oxygen interstitial (O_i) in amorphous In-Ga oxide with In:Ga = 3:1, at a site where it rests at charge 0 as a peroxide ion, with O bonded to In at 2.16 Å, In at 2.25 Å, In at 2.45 Å, and O bonded to Ga at 2.01 Å, In at 2.10 Å by HSE06 (relaxed in HSE06) (remark: a learned potential made the glass; not checked against measurements, and a related check on crystals missed; the RPA puts such levels lower in energy; one site in one model) => transition level ε(0/−2) measured down from the CBM 0.55 eV
a 2-atom Mo cluster on TiN(111), with a full layer of O in the places of the next N, lowest form found, unreacted with the surface by RPBE (remark: the same calculation in r2SCAN+rVV10 missed its lab check; an idealized termination) => energy released per atom when isolated adatoms aggregate into the cluster (positive if exothermic) 0.13 eV, energy to remove one atom from the cluster as an isolated adatom 0.26 eV, formation energy per atom with respect to bulk metal 3.01 eV, binding energy per atom relative to free atoms (positive = bound) 2.64 eV